Computed values

Crystal, Space group, Case, Method, Remark, Defect formation energy [eV]
ordered Mg0.125Cd0.375Hg0.5Te, "Pmm2, #25", "neutral F at an interstitial site, 32-atom cell, chemical potentials of the pure elements", HSE06 hybrid DFT, doubtful: it includes the strain energy of another functional's geometry, -1.27
Ba6In2O (barium indium oxide), "P21/c, #14", "neutral Ba monovacancy (site 2 of 3), 36-atom cell, chemical potentials of the pure elements", HSE06 hybrid DFT, doubtful: it includes the strain energy of another functional's geometry, 0.72
BeGePAs, "I212121, #24", "neutral Be-on-As antisite defect, 64-atom cell, chemical potentials of the pure elements", HSE06 hybrid DFT, doubtful: it includes the strain energy of another functional's geometry, 3.18
intermetallic Mg2FeGa3, "P63/mmc, #194", "neutral H at an interstitial site, 36-atom cell, chemical potentials of the pure elements", HSE06 hybrid DFT, doubtful: it includes the strain energy of another functional's geometry, 0.52
intermetallic MnPd2Ga, "P4/mmm, #123", "neutral Mn monovacancy, 32-atom cell, chemical potentials of the pure elements", PET-OMat-S (machine-learned potential), -, 0.58
ordered In0.25Ga0.25Al0.5Sb, "P-42m, #111", "neutral Sb monovacancy, 32-atom cell, chemical potentials of the pure elements", r2SCAN+SOC, doubtful: it includes the strain energy of another functional's geometry, 0.40
V2TaNb2C5 (vanadium tantalum niobium carbide), "C2/m, #12", "neutral H at an interstitial site, 30-atom cell, chemical potentials of the pure elements", optB88-vdW, doubtful: it includes the strain energy of another functional's geometry, 1.71
intermetallic PtNi5Al6, "Pmmm, #47", "neutral Al monovacancy (next to 6 Al and 8 Ni), 24-atom cell, chemical potentials of the pure elements", r2SCAN+rVV10, -, 2.94
PtPdTe2Se2, "Pc, #7", "neutral Pt monovacancy, 24-atom cell, chemical potentials of the pure elements", optB86b-vdW, doubtful: it includes the strain energy of another functional's geometry, 0.79
Sc8ZrN6 (scandium zirconium nitride), "R-3, #148", "neutral Zr-on-Sc antisite defect (3-fold site), 30-atom cell, chemical potentials of the pure elements", HSE06 hybrid DFT, doubtful: it includes the strain energy of another functional's geometry, 0.47
K2FeO6I, "Fm-3m, #225", "neutral He at an interstitial site, 40-atom cell, chemical potentials of the pure elements", HSE06 hybrid DFT, not the ground state; doubtful: it includes the strain energy of another functional's geometry, 1.83
TiHf2NbO8 (titanium hafnium niobium oxide), "Cmmm, #65", "neutral O monovacancy (next to 2 Hf and 1 Ti), 24-atom cell, chemical potentials of the pure elements", GGA-PBEsol, -, 6.68